Simulation summary

| crystal | case | method | remark | result |
|---|---|---|---|---|
| cleavage of hydrogen from surface-bound CH3CH2C, with CH3CHC and H both staying adsorbed, on NiSi2(111) terminated by silicon | - | RPBE//rev-vdW-DF2 | not checked against measurements | surface reaction energy ΔE, each adsorbate in its own cell 0.01 eV |
| the reaction cyclo[C(C(CH2)2)CH(O)CHC(CH)CHCH]* + O* → cyclo[C(C(CH2)2)CH(O)CHC(C)CHCH]* + OH* on Ru(0001) | - | RPBE//rev-vdW-DF2 | not checked against measurements | surface reaction energy ΔE, each adsorbate in its own cell 0.44 eV |
| phosphosilicate glass with one P to eight Si (modelled as Si32P4O74) | reaction P-O + H2 → P-H + H-O of one molecule with one P-O bond, at one 1.59 Å bond picked as typical, with the attacked P bonded to 4 O, and the leaving O to 2 P at an angle of 133° to the bond | r²SCAN on r²SCAN+rVV10 geometries | the same calculation in r2SCAN+rVV10 missed its lab check on reaction energies; the glass is a bond-switching model | E(product) − E(empty glass) − E(free molecule) 0.72 eV |
| conversion of surface-bound MoCl4 and Si(CH3)3 into surface-bound MoCl3 and SiCl(CH3)3 on Mo(110) | - | RPBE//rev-vdW-DF2 | this method puts whole depositions too far uphill | surface reaction energy ΔE, each adsorbate in its own cell 1.05 eV |
| CH3CH2C* → CH3CHC* + H* on Al/Sc-terminated Al3Sc(111) | - | optB88-vdW//rev-vdW-DF2 | not checked against measurements | surface reaction energy ΔE, each adsorbate in its own cell -0.30 eV |
| dissociation of surface-bound cyclo[CH(SiI2)CHCHCHCH] into cyclo[CH(SiI)CHCHCHCH]* and I* on NbSi2(10-12) terminated by Si | - | rev-vdW-DF2 | not checked against measurements; a bond is so stretched that an adsorbate may be little more than its pieces | surface reaction energy ΔE, each adsorbate in its own cell -0.22 eV |
| the reaction MoI2* → MoI* + I* on Si-terminated hexagonal MoSi2(10-11) | - | rev-vdW-DF2 | this method puts whole depositions too far uphill; the surface itself rearranges | surface reaction energy ΔE, each adsorbate in its own cell -0.25 eV |
| amorphous SiO2 with a surface OH concentration of 4.1 per nm² | reaction O-H* + O-SiH(NMe2)2* → (O)2SiH(NMe2)* + HNMe2 (later ligand exchange; following O-H* + SiH(NMe2)3 → O-SiH(NMe2)2* + HNMe2; the grafted Si is bonded to one O of the surface), A = 1.45 nm² per surface cell | ωB97M-V//r²SCAN+rVV10 | not checked against measurements; one patch of a glass that a learned potential made | reaction energy to the separated products 0.25 eV; ΔE(ads. products), pre-desorption reaction energy -0.16 eV; desorption energy E_des (gaseous product) 0.42 eV |
| the reaction Ta(NH)* → TaN* + H* on N-terminated ε-TaN(10-11) | - | optB88-vdW//rev-vdW-DF2 | this method puts whole depositions too far uphill | surface reaction energy ΔE, each adsorbate in its own cell -0.82 eV |
| Al(C2H5)3Cl* + Ti(CH3)Cl2* -> Al(C2H5)2Cl* + Ti(C2H5)(CH3)Cl2* on Al-terminated Al3Ti (110) | - | optB88-vdW//rev-vdW-DF2 | this method puts whole depositions too far uphill | surface reaction energy ΔE, each adsorbate in its own cell -0.47 eV |
| elementary step AlHCl* + * → AlCl* + H* on W(110) | - | rev-vdW-DF2 | this method puts whole depositions too far uphill | surface reaction energy ΔE, each adsorbate in its own cell -0.16 eV |
| surface reaction cyclo[CH2CH2CH2CH2CH2](ads) → cyclo[CH2CH2CH2CH2CH](ads) + H(ads) on Co(0001) | - | RPBE//rev-vdW-DF2 | not checked against measurements | surface reaction energy ΔE, each adsorbate in its own cell 0.64 eV |
| Si(100)-(2×1):H with one H on each dimer atom | etch step (*Si)2(*SiH)SiCl + Cl(g) → Si-Cl-Si, with the radical bridging the two atoms whose bond has parted (Cl• breaking the Si-Si dimer bond), surface area of 1.18 nm² per cell | RPBE//r²SCAN+rVV10 | not checked against measurements; the product isn't quite the equation's; without the halogen atom's spin-orbit coupling | reaction energy relative to the separated reactants, at the most favorable site found -1.23 eV |
| Cu2O(100) with 5.6 bridging OH per nm² (a model of copper's native oxide) | reaction Ru(tmm)(CO)3 → Ru(tmm)(CO)2* + CO (Ru(tmm)(CO)3 = tricarbonyl(trimethylenemethane)ruthenium) at a full inhibitor layer of 3-hexyne (bound by hexyne + H* → C6H11*; 2.8 per nm²), 1.43 nm² cell | HSE06-D3(BJ)//r²SCAN+rVV10 | not checked against measurements | final-state energy with products adsorbed, relative to reactants at infinite separation 2.46 eV |
| cleavage of oxygen from surface-bound MoOCl, with MoCl and O both staying adsorbed, on Mo3Si(110) terminated by silicon | - | rev-vdW-DF2 | this method puts whole depositions too far uphill | surface reaction energy ΔE, each adsorbate in its own cell 0.30 eV |
| the reaction TiHNF* → TiHN* + F* on N/Ti-terminated TiN(100) | - | r²SCAN+rVV10//rev-vdW-DF2 | this method puts whole depositions too far uphill | surface reaction energy ΔE, each adsorbate in its own cell 1.24 eV |